Ti4GeSi7 (#5), [001] axis strained uniaxially by +2% / DFT-PBEsol / volume 14.2 Å³ per atom
HfZr4O10 (I4/m), +1.5% biaxial strain in the (001) plane / HSE06@PBE / calculated smallest direct gap 5.465 eV
Fe5Ni (Cmmm), +4.5% shear strain between [100] and [010] / DFT-PBE / mean distance to the nearest neighbour 2.465 Å / shortest distance from Fe to its first shell of neighbours 2.460 Å / longest distance from Fe to its first shell of neighbours 2.487 Å
Ag2Y (#227), with the lattice vectors of Li2Y / DFT (r2SCAN) / bulk modulus 40 GPa
BaSrPb2O6 (#51), Pmma atomic arrangement with 33% mixed pairs / DFT (r2SCAN) / density 7.930 g/cm³ / mean distance to the nearest neighbour 2.254 Å / lattice constant a 5.997 Å / lattice constant b 8.467 Å / lattice constant c 6.065 Å
MgNiO2 (#12), (001) in-plane biaxial strain of +1.5%, no out-of-plane cell relaxation / DFT-PBE (remark: doubtful) / largest spin moment on one atom 1.457 μB / energy relative to the unstrained cell 5.086 meV/atom / mean in-plane stress, positive in tension 5.567 GPa
W2NbSi6 (#69) / DFT-PBE / formation energy -0.38 eV per atom
ZrSeTe, nanosheet, uniaxial strain of +2% in the sheet plane, transverse to the shortest primitive vector / DFT-PBEsol / density of states within about 0.2 eV of the Fermi level 0.246 states/eV per atom / energy relative to the unstrained cell 1.696 meV/atom / uniaxial stress, positive in tension 0.922 N/m
Cs2Pb2H3Br3 (#25) / DFT-PBEsol (remark: doubtful) / electron effective mass 0.96 electron masses
NbSeS (#164), with the lattice vectors of MoSeS / r2SCAN+D3(BJ) / density of states within about 0.4 eV of the Fermi level 0.708 states/eV per atom
ZrTiGe2Si2 (#22) / DFT-PBE / lattice constant a 5.081 Å / lattice constant b 8.679 Å / lattice constant c 8.918 Å / density 5.751 g/cm³ / mean distance to the nearest neighbour 2.655 Å
MgZnO2 (#160) / DFT (LDA) / volume 11.3 Å³ per atom